Simulation summary

| Crystal | Case | Theory | Remark | Initial-state term of the Cl 2p3/2 core-level binding-energy shift relative to Cl with an Nb neighbour in gaseous NbCl$_5$, averaged over 5 such atoms [eV] |
|---|---|---|---|---|
| H-covered Si(100)-p(2×1) with all dimers doubly occupied (one H per dimer Si) | Cl atom (bonded to Nb; Cl-Nb 2.33 Å; one of 4 alike) of intact adsorbed NbCl5, coverage 0.85 per nm² | r2SCAN ΔSCF on r2SCAN+rVV10 geometries | not checked against measurements | -0.71 |